Simulation summary

The band of the skeletal bend at C bonded to two C, Mo and N (mixed with the skeletal bend at CH bonded to two C and two Mo; the 2nd highest in wavenumber of 3 such; one mode per cell) at the reacting site after the step aniline → NHPh* + H* (aniline dissociates at a bond to H) on bare Mo(110) (1.1 nm² cell) was studied in r2SCAN+rVV10 (remark: such values missed their lab check in r2SCAN+rVV10; the product may have lower forms), where its harmonic wavenumber equals 585 cm-1 and its harmonic wavenumber with D in place of H equals 554 cm-1.